DFT results

dissociative ionization of gaseous MnH(CO)$_5$ by electron impact to give MnH(CO)$_4$ + CO⁺ + 2 e⁻ | r2SCAN-D4//ωB97X-D3(BJ) (remark: not checked against measurements) | thermochemical threshold at 0 K 15.92 eV
amorphous InGaZnO$_4$ with a low mass density of 4.75 g cm⁻³, Zn atom (neighbours O at 1.90, 1.91 and 1.97 Å; H at 1.78 Å; nearest metal Zn at 2.78 Å; 1.78 Å from the defect) at an O vacancy holding one H (charge +1; as H on metal; the missing O was bonded to 1 In and 3 Zn; nearest metals Zn at 1.9 Å, In at 1.9 Å, Zn at 2.0 Å, Zn at 3.1 Å and Zn at 3.2 Å) | r2SCAN (remark: such values missed their lab check; a learned potential made the glass) | zinc-67 quadrupolar coupling C_Q 25.7 MHz | electric field gradient asymmetry parameter 0.47
Al (No. 225), uniaxial tension along [100] superimposed on a constant hydrostatic pressure of 4 GPa, other stress components relaxed, stress and strain relative to the hydrostatic state | r2SCAN (remark: past the first instability in r2SCAN) | true axial stress σ$_t$ under 35% tensile strain 19.3 GPa | true axial stress σ$_t$ under 37.5% tensile strain 19.2 GPa | true axial stress σ$_t$ under 40% tensile strain 18.9 GPa
Ga$_2$O$_3$ (amorphous), O atom (bonded to 3 Ga at 1.85 to 1.88 Å), no defects, quench #2 | r2SCAN with semicore states (remark: such values missed their lab check; a learned potential made the glass) | ¹⁷O quadrupole coupling constant (C_Q) 5.59 MHz
hcp Co (P63/mmc), Nb migration by the vacancy mechanism, path: the lowest for long-range travel, on Co's site, paired with a vacancy of Co | PBEsol (remark: a rival form or path lies close; the same calculation in RPBE missed its lab check) | activation volume for migration (positive when the barrier increases with pressure) 2.2 Å^3 | slope of migration energy vs. tensile biaxial strain in the (001) plane -23 meV/% | min. dE_m/dε over orientations (uniaxial stress ∥ [100], tensile ε > 0) -53 meV/% | highest change in migration barrier per unit tensile strain over all orientations, uniaxial stress along [100] 57 meV/%
CHC adsorbed on the Si-terminated CoSi$_2$(111) surface | optB88-vdW//rev-vdW-DF2 (remark: the same calculation in rev-vdW-DF2 missed its lab check) | formation energy referenced to gas-phase CH$_4$ and H$_2$ 3.26 eV
aqueous conversion of [Mn(NH3)(H2O)6]²⁺ (pentagonal bipyramidal, sextet) to [Mn(NH3)(H2O)5]²⁺ (octahedral, sextet), mass-balanced with liquid-phase water | ωB97M-V/SMD//B3LYP-D4 with no outer waters (remark: not checked against measurements) | standard free energy change ΔG° at 25 °C -21.6 kJ mol⁻¹
TaF$_5$ over Ru(0001) partly covered by a (2×2) O adlayer of one-quarter monolayer in hcp threefold hollows, molecular adsorbate, areal density 0.99 nm⁻² | rev-vdW-DF2 | closest bonding distance of adsorbate Ta to surface O 2.12 Å